Calculated properties

| Compound | Space group | System | Theory | E_f [eV per atom] | experimental value |
|---|---|---|---|---|---|
| KMg(CO3)F | P-6c2 | - | HSE06 | -2.35 | - |
| CeB3C3 | Pm-3n | - | PBE | -0.06 | - |
| NiOsSi | F-43m | - | r2SCAN | -0.18 | - |
| Lu2AlSi2 | Immm | - | PBE | -0.68 | - |
| LiZnVF7 | P-1 | - | r2SCAN+U | -2.92 | - |
| CrCl3 | P63/mcm | - | r2SCAN+U+rVV10 | -1.38 | CrCl3 (phase not stated): formation enthalpy = -556.5 kJ/mol (298 K) |
| Ca2Fe2Si2N | C2/m | - | r2SCAN | -0.58 | - |
| Zr6NiTe2 | P-62m | - | r2SCAN | -0.66 | - |
| CaScRh3Si | R-3m | - | r2SCAN | -0.86 | - |
| Th3P4-type Gd3S4 | - | - | r2SCAN | -2.28 | - |
| Sr2OsVO6 | C2/m | - | r2SCAN+U | -2.54 | - |
| MgBe2O3 | Cc | - | r2SCAN | -2.84 | - |
| Cr3O2F4 | P4_12_12 | - | r2SCAN+rVV10 | -2.67 | - |
| elpasolite Cs2NaLaI6 | - | - | r2SCAN+rVV10 | -1.71 | - |
| Co6Ga2Se7S2 | F222 | - | r2SCAN | -0.46 | - |
| GaNbMoO7 | R3m | - | r2SCAN | -2.33 | - |
| bismuth orthoborate | Pna2_1 | - | r2SCAN+rVV10 | -2.00 | - |
| Sc5NiTl2Sn | Cmcm | - | r2SCAN | -0.50 | - |
| LaNi2H7 | Amm2 | - | r2SCAN | -0.34 | - |
| TcO(SO4)·H2O | C2/m | - | r2SCAN | -1.33 | - |
| NaMo6Se2S6 | R-3 | - | r2SCAN | -0.83 | - |
| MoBP | P6_3mc | spin-unpolarized | r2SCAN | 0.30 | - |
| KLiGeF6 | P-31c | - | HSEsol | -2.91 | - |
| Na2ZnSnS4 | I-42m | - | r2SCAN | -0.95 | - |
| In2WO6 | Pbcn | - | r2SCAN | -2.06 | - |
| EuTa4C3N2 | R-3m | - | r2SCAN | -0.96 | - |
| hambergite (Be2(BO3)(OH)) | - | - | r2SCAN+rVV10 | -2.57 | - |
| RbSbS3 | P2_1 | - | HSEsol | -0.59 | - |
| Mg7TaN2 | P-6m2 | - | r2SCAN | -0.49 | - |
| LaOs3B2 | P6/mmm | no spin | r2SCAN | -0.29 | - |
| RbScSe2 | R-3m | - | r2SCAN+rVV10 | -1.87 | - |
| Rb3Gd2O5 | P2/m | - | r2SCAN | -2.49 | - |